Computed values

Compound, Symmetry, System, Theory, Remark, Result
Pd6AuCu, P4/mmm, -, r2SCAN meta-GGA, -, shear modulus (VRH average) 49.74 GPa; modulus of elasticity (Hill average) 136.5 GPa; C11 216.4 GPa; C12 160.2 GPa; C13 159.4 GPa; C33 215.3 GPa
Zr3TaC2N2, R-3m, +2% biaxial strain in the (0001) plane, vdW-DF-cx, -, computed electronic band gap 0.0 eV
C2CdN2, P4_2/mnm, -, RS-DDH, -, computed electronic band gap 7.4 eV
WMn2GaB4, Pmmm, -, PET-OMat-S (machine-learned potential), -, E_form -0.3 eV/atom
AuAgC4N4, P2/c, -, HSE06 hybrid DFT, -, computed electronic band gap 3.9 eV
C6H12Te2, P-1, -, HSEsol, -, computed electronic band gap 1.5 eV
SnC8Si3, P3m1, -, GFN1-xTB (tight binding), -, DOS within ~0.4 eV of E_F 0.117 states/eV per atom
Nb2Fe3Mo, R-3m, -, HSE06 hybrid DFT, -, lowest ω_opt(Γ) (< 0 if imaginary) 73.15 cm^-1
MoAg2, Immm, -, r²SCAN+D3(BJ), -, mean atomic volume 16 Å^3/atom
Al5As4Bi, I-4, -, HLE16, -, "orientationally averaged electronic relative permittivity ε_r,∞ 8.956; static refractive index n(0) averaged over directions 2.993"
Hf2InO, P6_3/mmc, -, HSE06 hybrid DFT, -, computed electronic band gap 0.0 eV
NbSTe, F-43m, -, SevenNet-0 (machine-learned potential), doubtful: the cell is unstable against strain in DFT, shear modulus (VRH average) 8.43 GPa; modulus of elasticity (Hill average) 23.47 GPa; C11 47.75 GPa; C12 30.42 GPa; C44 8.28 GPa; polycrystalline Poisson's ratio ν (Hill average) 0.392
1T-PdSe2, -, -, revTPSS, -, DOS within ~0.2 eV of E_F 0.398 states/eV per atom; average Fermi velocity 5.450 10⁵ m/s
Ta4Pd3Pt, Fmm2, -, r2SCAN meta-GGA, -, E_form -0.3 eV/atom
TiTaCo3Ag, R3m, -, GGA-PBEsol, -, magnetization M 0.1 Bohr magnetons per atom
MgRuGa, Amm2, -, r²SCAN+D3(BJ)-ATM, -, computed electronic band gap 0.0 eV
AlB2-type ZrB2, P6/mmm, -2% uniaxial strain along [1-100], HSEsol, -, computed electronic band gap 0.0 eV
ScAg3As2O8, C2/m, "+2.4% biaxial strain in the (100) plane, other dimensions held", MS2, -, electron band mass 0.37 m_e
La3AuN3, P4/mmm, -, GGA-PBEsol, -, computed electronic band gap 0.0 eV
Sr3CaHg4O8, Pm, -, vdW-DF2, -, electron band mass 0.36 m_e
Ru4Co2PdNi, Amm2, -, HSE06 hybrid DFT, -, magnetization M 1.2 Bohr magnetons per atom
Ge2Al2S5, P-3m1, -, rev-vdW-DF2, -, E_form -0.8 eV/atom
CaAu5Si2, Immm, "+1% uniaxial strain along [010], other dimensions held", r²SCAN+SOC, -, DOS within ~0.2 eV of E_F 0.303 states/eV per atom
HfZrTiNi4As3P, Pm, "+2% biaxial strain in the (001) plane, other dimensions held", r2SCAN meta-GGA, -, ΔE vs. the undeformed cell 11.62 meV per atom; mean in-plane stress σ_∥ (positive = tensile) 6.098 GPa